| crystal | space group | system | method | remark | result |
|---|---|---|---|---|---|
| TiZr2S3Se3 | P3m1 | on the lattice of HfZr2S3Se3 | r2SCAN+D3(BJ) | - | lowest optical phonon at the zone centre (negative if imaginary) 20.42 cm⁻¹ |
| BaSrBi10 | C2/m | - | PBEsol | - | density 9.780 g/cm³; mean distance to the nearest neighbour 3.223 Å; lattice constant a 8.666 Å; lattice constant b 11.10 Å; lattice constant c 8.601 Å; β of the conventional cell 108.2 ° |
| RhIrMoV | Pmmm, No. 47 | - | r2SCAN | - | density of states within about 0.2 eV of the Fermi level 0.811 states/eV per atom; mean Fermi velocity 5.220 10⁵ m/s; Drude plasma energy (mean over directions) 7.233 eV; resistivity times mean free path, ρλ (mean over directions) 6.077 10⁻¹⁶ Ω m² |
| CoNb | P2/m, No. 10 | - | PBEsol | without LO-TO splitting | highest zone-center phonon frequency 239 cm⁻¹ |
| FeMnSe₂ | P4̄m2, No. 115 | - | rVV10+SOC | - | largest orbital moment on one atom, in size 0.053 μB |
| BeAgAuGeS4 | I-4 | - | HSE06 | - | calculated smallest direct gap 1.471 eV |
| PdRu₇ | Im3̄m, No. 229 | - | HSEsol | - | density of states within about 0.2 eV of the Fermi level 1.228 states/eV per atom |
| ZrHfS₃Te | Cm, No. 8 | +1.5% biaxial strain in the (100) plane, other dimensions held | r2SCAN+D3(BJ) | - | energy relative to the unstrained cell 4.916 meV/atom; mean in-plane stress, positive in tension 2.043 GPa |
| Mg2GaBiO6 | R3 | -1.5% biaxial strain in the (10-10) plane | mBEEF | - | energy relative to the unstrained cell 4.594 meV/atom; mean in-plane stress, positive in tension -4.647 GPa |
| MgCd₂S₂Te | P3m1, No. 156 | - | PBEsol | - | volume 27.0 Å³ per atom |
| chalcopyrite MgSiAs₂ | - | at 2 GPa | r2SCAN+D3(BJ)-ATM | - | volume 22.5 Å³ per atom |
| TaZr₂C₂ | C2/c, No. 15 | - | WC | - | density of states within about 0.2 eV of the Fermi level 0.401 states/eV per atom |